We ran r²SCAN on Ni₃Sb (nickel antimonide) (I4/mmm) and found that its cell length a is 3.728 Å, its unit-cell parameter c is 7.230 Å, its density is 9.846 g cm⁻³, its nearest-neighbor distance averaged over all atoms is 2.596 Å and its mean separation ⟨d⟩ between antimony and its 12 closest neighbors is 2.609 Å. When Y₂InAlS₆ (yttrium indium aluminum sulfide) (R3) is calculated with LDA, the calculated electronic band gap is 2.1 eV. When Sr2IrH5 (I4mm) (+3.6% uniaxial strain along [001], other dimensions held) is calculated with r²SCAN, the strain energy Es is 5.213 meV per atom and the stress along the uniaxial loading direction (positive for tension) is 3.280 GPa. We ran HSE06 on intermetallic CaAu₂AgZn₂ (P3̄m1) and found that its DOS near EF (about ±0.2 eV) is 0.301 states/eV per atom, its GH is 27.19 GPa, its Hill-averaged Young's modulus is 71.64 GPa, its C11 is 134.2 GPa, its C12 is 70.11 GPa and its C13 is 43.54 GPa.